First-principles data

Calculations on MoO2I2(ads) → MoOI2(ads) + O(ads) on Mo(321) at an I precoverage of 5.4 nm⁻² (1.11 nm² cell) with optB88-vdW//rev-vdW-DF2 (remark: the same calculation in rev-vdW-DF2 missed its lab check on clean surfaces' barriers; the barrier may be far too high, as the path may not begin at the reactant's lowest pose) yield an apparent activation energy relative to the gas-phase reactant of -3.11 eV and a ΔETS relative to the clean surface (gas-phase reference for both) of 3.63 eV.
Calculations on the reaction Ru(C6H6)(tmm)* → Ru(tmm)* + C6H6* on Ru(0001) precovered with 10.1 H per nm² (1.59 nm² cell, tmm: trimethylenemethane) with optB88-vdW//rev-vdW-DF2 (remark: the same calculation in rev-vdW-DF2 missed its lab check on clean surfaces' barriers; the search may have missed a lower arrangement of the layer; any barrier to entering the layer is left out; DFT didn't follow the whole path) yield an apparent activation energy relative to the gas-phase reactant of -0.41 eV.
With RPBE//rev-vdW-DF2, we obtain for the reaction Al(hfac)(CH3)2* → Al(hfac)(CH3)* + CH3* on Rh(100) (hfac: hexafluoroacetylacetonate) an apparent activation energy relative to the gas-phase reactant of 0.21 eV.